{"formula": "TaNbC", "sg": "P3m1", "xc": "DFT-r2SCAN", "E_form [eV/atom]": -0.68}
{"formula": "Zn2MgCdTe4", "sg": "No. 6", "xc": "PET-OMAD-S (machine-learned potential)", "E_form [eV/atom]": -0.48}
{"formula": "Ga3AlAg4O8", "sg": "No. 166", "xc": "WC", "E_form [eV/atom]": -1.48}
{"formula": "InAl3P3As", "sg": "No. 38", "xc": "DFT-PBEsol", "E_form [eV/atom]": -0.43}